First-principles data

With HSE06, we obtain for Ti<sub>2</sub>PdAg (P4/mmm) a volume of 16 Å³/atom.
With r2SCAN+D3(BJ), we obtain for TaPtSe3Te (Cm) (-1.2% biaxial strain in the (100) plane) a volume of 23 Å³/atom.
Calculations on Ge9C (R3m) (+1.6% uniaxial strain along [0001], other dimensions held) with LDA yield a density of states within about 0.2 eV of the Fermi level of 0.081 states/eV per atom.
With PBE0, we obtain for BaCa<sub>2</sub>SeO<sub>6</sub> (R-3) an elastic constant C44 of 42.46 GPa, a highest zone-centre vibration of the computed cell of 716.2 cm⁻¹, an energy of mixing from Ba3SeO6 and Ca3SeO6 in the R-3 structure of 92.99 meV/atom, a Poisson's ratio (Hill average) of 0.300, a longitudinal speed of sound in a polycrystal of 6.047 km/s and a transverse speed of sound in a polycrystal of 3.232 km/s.
Calculations on GaAl3As4 (P-43m) (+1.5% biaxial strain in the (001) plane) with r2SCAN yield a lowest optical phonon at the zone centre (negative if imaginary) of 86.18 cm⁻¹, a mean lattice thermal conductivity at 300 K of 45.48 W/(m K), a lattice thermal conductivity across the c axis at 300 K of 45.45 W/(m K), a lattice thermal conductivity along the c axis at 300 K of 45.53 W/(m K) and a mean lattice thermal conductivity at 300 K with a single isotope of each element of 46.26 W/(m K).
Calculations on Ba<sub>2</sub>Zn<sub>3</sub> (R-3m) with r2SCAN yield a resistivity times mean free path, ρλ (along c) of 25.86 10⁻¹⁶ Ω m².
Calculations on HfZrO4 (Pc) with BEEF-vdW yield a calculated band gap of 3.9 eV.
Calculations on Sc<sub>4</sub>SnC<sub>2</sub>Se (P-6m2) with PBEsol (remark: without LO-TO splitting) yield a highest zone-center phonon of 559 cm-1.